Calculated properties

CdV$_{2}$O$_{6}$ (space group C2/m); HSE06; calculated energy band gap 4.11 eV
MgCr2Se4 (space group Fd-3m); LAK; net magnetic moment μ 0.86 μB/atom